Formula & Symmetry & System & Theory & Remark & Result \\
\hline
IrO3 adsorbed on Ir(111) & - & - & detailed balance with unit sticking on RPBE//rev-vdW-DF2 & the same calculation in rev-vdW-DF2 missed its lab check on binding energies & log10 of the desorption rate constant in s⁻¹ (200 °C) -1.8; log10 of the desorption rate constant in s⁻¹ (300 °C) 1.6; log10 of the desorption rate constant in s⁻¹ (400 °C) 3.9 \\
bare ($\bar{1}$11) surface of the monoclinic polymorph of HfO$_2$ & - & ordered monolayer of the phosphonic acid C4H11O3P (R-PO(OH)2 → RPO3H* + H*, R = butyl, H* on a surface anion) & optB88-vdW on rev-vdW-DF2 geometries & this kind of calculation missed its lab check; at one density or more, a proton has passed between the heads, so the equation gives their average form; at one density or more, protons moved, so the layer isn't quite the equation's product & packing density with the lowest energy per molecule (out of 2.29 and 4.58) 2.29 molecules/nm² \\
gas-phase reaction Sc(triaz)3 → Sc(triaz)2 + triaz & - & triaz: 1,3-diisopropyltriazenido & a collision-limit estimate on r2SCAN-D4//PBE0-D3(BJ) & not checked against measurements; the functionals disagree widely & log10 of an upper bound on the high-pressure rate constant in s⁻¹ (200 °C) -20.9; log10 of an upper bound on the high-pressure rate constant in s⁻¹ (300 °C) -12.9; log10 of an upper bound on the high-pressure rate constant in s⁻¹ (400 °C) -7.4 \\
methylated a-SiO$_2$ representing SiOCH, with surface densities of 2.8 nm⁻² for Si-CH$_3$ and 1.4 nm⁻² for OH & - & reaction OH* + BuNH2 → C4H10N* + H2O (BuNH2 = butylamine), cell footprint 1.45 nm², gas pressure set to 10 Pa & transition-state theory on optB88-vdW//r2SCAN+rVV10 & r2SCAN+rVV10 missed its lab check on sticking probabilities; one patch of a glass that a learned potential made; the slab may have a lower form & Arrhenius activation energy of the reaction from the adsorbed state (250 °C) 1.48 eV; log10 of the rate constant of the reaction from the adsorbed state in s⁻¹ (250 °C) -1.8; log10 of the reverse rate constant in s⁻¹ (250 °C) 4.3; log10 of the reaction probability per collision (250 °C) -8.7 \\
amorphous InGaZnO4 & - & Ga atom (bonded to 4 O; 3.91 Å from the defect) at an O vacancy holding one H (charge -1; as H on metal; the missing O was bonded to 3 In and 1 Ga; nearest metals Ga at 1.5 Å, Zn at 1.9 Å, Ga at 2.2 Å, Zn at 3.2 Å and Ga at 3.3 Å) & r²SCAN & not checked against measurements; a learned potential made the glass; metals trap two of the electrons, and in HSE06 such forms are almost never as stable as charge +1; without the cell's charged background, about 0.2 eV higher per unit of positive charge; with the core hole its sign may differ & initial-state Ga 1s binding-energy shift (relative to its element's mean in the defect-free film) -0.40 eV; initial-state Ga 1s binding-energy shift (relative to the same atom without the defect) -0.31 eV \\
amorphous 3:2:1 indium-gallium-zinc oxide & - & Ga atom (neighbours O at 1.85, 1.87, 1.89 and 1.90 Å; nearest metal In at 3.01 Å), pristine, quenched model 2 & r²SCAN & not checked against measurements; a learned potential made the glass & initial-state Ga 1s binding-energy shift (relative to its element's mean in the defect-free film) 0.77 eV \\
MFM capacitor at V = 0 (film: Pca21 Hf$_{0.5}$Zr$_{0.5}$O$_2$ (001), both electrodes: W (110)) & - & single-domain ordered alloy film of 8 cation planes, atomically sharp contacts to bcc tungsten strained to match it, P with respect to cubic fluorite, 1/2 additional fluorine per outermost cation at the upper contact, polarized toward the lower contact & LDA on r2SCAN+rVV10 geometries & not checked against measurements & out-of-plane electric field in the film (negative if it opposes the polarization) 2.2 MV/cm \\
orthorhombic TiSi$_2$ & Fddd & boron diffusing interstitially, with a the shortest axis and c the longest, at the highest saddle for diffusion within the (001) plane, B next to 3 Si and 1 Ti, host Si displaced off the lattice sites & r²SCAN & - & Bader charge of B -1.47 e; Bader volume of B 12.5 Å³ \\